Crystal, Method, Remark, out-of-plane high-frequency dielectric constant of the film
TiO2(112) [I41/amd] deposited on single-layer WS2, r²SCAN+rVV10, carriers leaked into the film; this method missed its lab check, 5.97
tetragonal ZrO2(100) (distorted by relaxation) deposited on tetragonal RuO2(100), r²SCAN+rVV10, this method missed its lab check, 5.26